Computed values

1. hexagonal Nb₂MoN₃ (space group #187), sulfur incorporated on the nitrogen sublattice (S_N) (next to 3 Mo and 3 Nb), 1 in every 12 substituted: LAK density of states within about 0.4 eV of the Fermi level 0.325 states/eV per atom
2. hexagonal CaLaSn (space group #194): DFT (PBEsol) density of states within about 0.4 eV of the Fermi level 0.748 states/eV per atom
3. monoclinic Si₂CGe (space group #8), nitrogen incorporated on the carbon sublattice (N_C) (site 1 of 2), N doping level: 25%: DFT (r2SCAN) density of states within about 0.4 eV of the Fermi level 0.142 states/eV per atom
4. TaNb2C3 (space group P2/m), neutral H interstitial, 24-atom cell: DFT (PBEsol) density of states within about 0.4 eV of the Fermi level 0.310 states/eV per atom